Simulation summary

Calculations on interstitial Ni in monoclinic HfO2 (P21/c) (charge +3, spin 1/2, about C1 symmetry, nucleus: O with 4 Hf at 2.15 to 2.27 Å, 2.62 Å from the atom with the most spin) with r2SCAN on HSE06 geometries (remark: in a test radical the isotropic part was over 25% off the all-electron value) yield an isotropic ¹⁷O hyperfine coupling a of -20.5 MHz and an axial ¹⁷O hyperfine coupling b (A∥ = a + 2b) of -11.8 MHz.

Calculations on the reaction CH3N(C)CH2* → CH3N(C)CH* + H* on Co(0001) with r2SCAN+rVV10//rev-vdW-DF2 (remark: the same calculation in rev-vdW-DF2 missed its lab check) yield an activation barrier from the adsorbed reactant of 0.49 eV.

Calculations on gaseous SiClBrI2⁺ (doublet, rearranged, cation of: bromochlorodiiodosilane) with ωB97X-D3(BJ) yield a zero-point energy of 0.147 eV, a lowest harmonic wavenumber of 71 cm-1 and a highest harmonic wavenumber of 665 cm-1.

With scalar-relativistic r2SCAN, we obtain for the B–Ar pair (neutral atoms, isolated) (lowest-energy state found, zero impact parameter, as a function of c.m. collision energy) (remark: not checked against measurements) a distance of closest approach (at 1000 eV) of 0.2952 Å and a distance of closest approach (at 3000 eV) of 0.167 Å.

With r2SCAN+rVV10, we obtain for a bilayer of α-In2Se3-type In2S3 (fourfold side down) on α-In2Se3-type In2S3 (fourfold side up) sliding from AcBbA BcCaB to AcBbA CaAbC stacking (sites lettered from the bottom, anions in capitals) (remark: not checked against measurements; a layer's own planes slip at some shifts, so it may keep its form only by symmetry) a lattice constant (fixed at the lone layer's) of 3.868 Å, a change in the electrostatic potential step (vacuum above minus below) of -39.1 mV, a switchable 2D polarization (half the magnitude of the change in the vertical dipole per area) of 0.173 pC/m, an interlayer binding energy of 15.44 meV/Å² and a peak interlayer shear stress of 347 MPa.

With optB88-vdW//rev-vdW-DF2, we obtain for the reaction Mo((CH3)3CN)2(N(CH3)2)2* → Mo(CH3C(CH2)(CH3)N)((CH3)3CN)(N(CH3)2)2* + H* on Mo(110) precovered with 4.6 H per nm² (in-plane cell area 1.75 nm²) (remark: the same calculation in rev-vdW-DF2 missed its lab check on clean surfaces' barriers) an activation barrier from the adsorbed reactant of 0.88 eV, an energy of the transition state relative to the gas-phase reactant of -3.74 eV and an energy of the transition state less that on the clean surface, both relative to the gas of 0.09 eV.

With ωB97M-V//ωB97X-D3(BJ), we obtain for the gas-phase dissociative electron attachment e⁻ + IrCp(SMe2) → Ir(SMe2)⁻ + Cp (remark: not checked against measurements; a ground state's spin is unsure) a thermochemical threshold energy at 0 K of 3.12 eV.

Calculations on the etch step (*CH2)2(*O)SiF + HCl(g) → (*CH2)2SiClF + *OH (HCl breaking the Si-O back bond; CH2 in place of two of the site's O neighbours) on (101)-oriented α-cristobalite SiO$_{2}$ with 4.9 single surface silanol groups per square nanometer (simulation cell of 1.63 nm²) with RPBE//r2SCAN+rVV10 (remark: not checked against measurements) yield an adsorption energy before reaction (negative if bound) of -0.16 eV and a reaction energy (from the separated reactants to the product) of 0.86 eV.